Calculated properties

Formula  Symmetry  Case  Functional  Remark  Result
interstitial C near the interface of SiO2 on the polar faces of 4H-SiC (model 3)  -  1.3 Å into the amorphous SiO2 from interface 1, the Si face, (0001), of 4H-SiC against SiO2, bonded to 1 O + 1 Si at charge +2, bonded to 1 O + 2 Si at charge -2  HSE06  one site in one model; shallow levels aren't counted; includes a wider rearrangement of the stack  stable charge state q at EF = EV (4H-SiC) 1 e; defect charge state with the Fermi level at the conduction band edge of 4H-SiC -1 e
indium-doped HfO₂ in the polar Pca2_1 phase, In on 6.25% of cation sites with compensating V_O on 1.56% of O sites  -  (111) film at +2% biaxial strain, one quasi-random Hf30In2O63 cell, uniform polarization reversal with the polar and spacer layers swapping roles  HSE06 on r2SCAN+rVV10 geometries  another path to the same state is lower  theoretical E_gap (at the transition state) 5.03 eV
gas-phase reaction CH3CH2NH2 → C2H5 + NH2  -  -  r2SCAN+rVV10//PBE0-D3(BJ)  not checked against measurements  298 K enthalpy of reaction 323.8 kJ mol⁻¹
ZnInGaO₄  R3m  substitutional Sr on the In site, ordered model, charge -1  HSE06 (partly with r2SCAN force constants) + T-matrix  not checked against measurements; the defect's scattering is probably a little low; a charged defect's resonance can depend on the cell's size; the real, disordered material conducts heat much less well  lowest resonance frequency of phonon scattering from scattering phase shifts, sharp and broad resonances alike 2.1 THz
reactant complex of the gas-phase oxidative addition NbCp(CO)3 + HI → NbHCpI(CO)3  -  singlet  PW6B95-D3(BJ)//ωB97X-D3(BJ)  not checked against measurements  H_rel (298 K, separated reactants as zero) -79.4 kJ mol⁻¹
Ni(111) surface with an adatom  -  reaction Ni* + Htfac(g) → Ni(tfac)* + 0.5 H2(g) (tfac = trifluoroacetylacetonate) at the added Ni atom (originally bonded to 3 Ni), 1.30 nm² cell  r2SCAN+rVV10  not checked against measurements  ΔE_rxn for the ligand-uptake step -2.11 eV
the gas-phase protolysis Zr(NH2)2Cl2 + NH3 → Zr(NH2)3Cl + HCl  -  -  CCSD(T)//ωB97X-D3(BJ)  the same calculation in ωB97M-V missed its lab check on transition metals' reaction enthalpies  H(products) − H(reactants) at 298 K 92.8 kJ mol⁻¹
N on O's site near the interface of amorphous Al2O3 on amorphous InGaZnO4  -  0.4 Å into the amorphous Al2O3 from interface 2, at a site bonded to 2 Al + 2 In  HSE06  one site in one model; this method missed its lab check  isotropic 14N hyperfine splitting constant of the atom bearing the most spin density, in the +3 charge state 18.7 MHz
reaction [Pb(C₂H₃N₃)(H₂O)₅]²⁺ + C₂H₃N₃ ⇌ [Pb(C₂H₃N₃)₂(H₂O)₃]²⁺ + 2 H₂O in aqueous solution  -  ligand, in any protonation state: 1,2,4-triazole  PBE0-D3(BJ)/SMD//B3LYP-D4 with no outer waters  the same calculation in ωB97M-V/SMD missed its lab check; the method's mean absolute error on like measurements is 10.0 log units  lg K for complex formation at 25 °C 0.4
isolated slab with 8 metal-atom layers built from bulk ferroelectric Pca21 HfO₂ in the (101) orientation  -  polar axis c, at -1.5% biaxial strain, bare  r2SCAN+rVV10  not checked against measurements; it may have no barrier to the lower form; only metastable  avg. O bond length (O CN = 2, negative polar face) 1.98 angstrom; mean QTAIM charge of O coordinated by 2 cations at the negative-polarization surface -1.23 e; avg. O bond length (O CN = 3, negative polar face) 2.10 angstrom; mean QTAIM charge of O coordinated by 3 cations at the negative-polarization surface -1.30 e
B at the Cu(111)/B1-TaN(111) CSL interface (Ta termination)  -  one solute atom per 0.72 nm², matched at 13:9 surface cells, rotated by 13.9°, TaN strained by -2.3% and -2.3%  r2SCAN  this method missed its lab check; an idealized interface, with no sites tried inside the TaN; the partner has distorted; the conductor would break within itself first  Δ(2γ_int) per solute atom in the Rice-Wang model, solute on the TaN fracture surface (negative = embrittling) 0.03 eV; change in work of separation per unit area, solute on the TaN fracture surface 0.01 J/m^2
initially bare Nb(110), after adsorbing 9.8 Br per nm²  -  reaction 1/2 Br2(g) → Br(surface), 0.92 nm² cell  RPBE//r2SCAN+rVV10  r2SCAN+rVV10 missed its lab check  coverage-averaged reaction energy, 0 → this coverage -1.95 eV; coverage-averaged reaction energy, 6.5 nm⁻² → this coverage -0.73 eV